Computed values

- HfZrTi2Se2Te6 (Pm, No. 6), 2:2 superlattice: r2SCAN+D3(BJ) average distance from Zr to its 6 nearest neighbors 2.842 angstrom, average distance from Hf to its 6 nearest neighbors 2.819 angstrom